Calculations on TiSi3C4 (space group P3m1, no. 156) with DFT (LDA) yield an energy of formation of -0.16 eV per atom.
Calculations on Mg3Mn3Se4Te2 (space group P3m1, no. 156) (+3% biaxial strain in the (0001) plane, other dimensions held) with DFT-HSE06 (remark: not the ground state) yield a mean distance to the nearest neighbour of 2.641 Å, a shortest distance from Se to its first shell of neighbours of 2.589 Å and a longest distance from Se to its first shell of neighbours of 2.679 Å.
With DFT-r2SCAN, we obtain for BePb3STe3 (space group R3m, no. 160) a volume of 34.3 Å³ per atom.
Calculations on YScLu4Ta2O14 (space group C2/m, no. 12) with r2SCAN+D3(BJ) yield a hole mass (harmonic mean over directions) of 1.708 m_e.
With PET-OMat-S (machine-learned potential), we obtain for intermetallic Co3NiMn4 (space group Im-3m, no. 229) a transverse speed of sound in a polycrystal of 3.282 km/s and an elastic Debye temperature of 477.3 K.
With HISS, we obtain for cesium barium bromide (CsBaBr3) (space group Pnma, no. 62) a bulk modulus of 14 GPa.
With r2SCAN+D3(BJ)-ATM, we obtain for lanthanum yttrium lutetium oxide (La2YLuO6) (space group P21/c, no. 14) a mean electronic relative permittivity of 4.303 and a long-wavelength refractive index (mean over directions) of 2.074.
With B3PW91, we obtain for CsK2TlCl4 (space group P2/m) a calculated smallest direct gap of 5.624 eV.